Simulation summary

Ta at the Σ13 (320)[001] symmetric tilt grain boundary in fcc Cu, substituting for Cu 1.7 Å from the boundary plane, one solute atom per 0.69 nm² by r2SCAN (remark: this method missed its lab check) → ΔE_seg (bulk Cu substitutional reference, negative = exothermic segregation) -0.30 eV